crystal & system & method & remark & energy change on adsorption of the intact molecule (negative if bound) [eV] \\
\hline
amorphous Si3N4 with 4.3 NH2 and 4.3 NH per nm² & dimethylbis(methylcyclopentadienyl)hafnium adsorbed on a full inhibitor layer of acetylacetone (enol) (bound by Hacac + NH2* → C5H7O2* + NH3; 3.4 per nm²), 1.16 nm² cell & r2SCAN+rVV10 & not checked against measurements; one patch of a glass that a learned potential made; the slab has a lower form & -0.77 \\
bare Ru(0001) & HfCl4 adsorbed on a full inhibitor layer of methanesulfonic acid (bound by MeSO3H → CH3SO3* + ½ H2; 5.7 per nm²), less one molecule per cell,, 1.57 nm² cell & rev-vdW-DF2//r2SCAN+rVV10 & not checked against measurements; a better pose may have been missed; the inhibitors move aside, over an unknown barrier & -1.36 \\
methylated amorphous SiO$_{2}$ with 2.8 Si-CH$_{3}$/nm² and 1.4 OH/nm² (model of SiOCH) & (benzene)(1,3-cyclohexadiene)ruthenium adsorbed on a full inhibitor layer of acetic acid (bound by AcOH + OH* → C2H3O2* + H2O; 0.7 per nm²), 1.45 nm² surface unit cell & rev-vdW-DF2//r2SCAN+rVV10 & not checked against measurements; one patch of a glass that a learned potential made; the slab may have a lower form & -0.54 \\
clean (110) facet of W & (cyclopentadienyl)tris(dimethylamido)hafnium adsorbed on a full inhibitor layer of benzenethiol (bound by PhSH → C6H5* + S* + ½ H2; 2.0 per nm²), less one molecule per cell,, 1.48 nm² surface unit cell & optB88-vdW//r2SCAN+rVV10 & not checked against measurements & -1.35 \\
clean (110) facet of Mo & (dimethylamino)dimethyl(octyl)silane adsorbed, 1.54 nm² surface unit cell & RPBE//r2SCAN+rVV10 & not checked against measurements; crowded by its periodic images & 0.94 \\
bare TiN(100) & (2,4-dimethylpentadienyl)(ethylcyclopentadienyl)ruthenium adsorbed on a full inhibitor layer of butanal (bound by butanal → C4H7O* + ½ H2; 5.6 per nm²), 1.78 nm² cell & r2SCAN+rVV10 & not checked against measurements & -0.57 \\
amorphous Al$_{2}$O$_{3}$ with 7.2 OH/nm² & MoO2Cl2 adsorbed on a full inhibitor layer of aniline (bound by aniline + OH* → C6H6N* + H2O; 4.5 per nm²), less one molecule per cell,, 1.11 nm² surface unit cell & r2SCAN+rVV10 & not checked against measurements; one patch of a glass that a learned potential made; the slab has a lower form & -0.62 \\
clean (111) facet of Cu & bis(cyclopentadienyl)dimethylhafnium adsorbed, 0.88 nm² surface unit cell & r2SCAN+rVV10 & - & -0.93 \\